Computed values

1. TaMoSSe$_{3}$ (space group P3m1): optB88-vdW (remark: doubtful) N(E) within ~0.4 eV of E$_{F}$ 0.384 states/eV per atom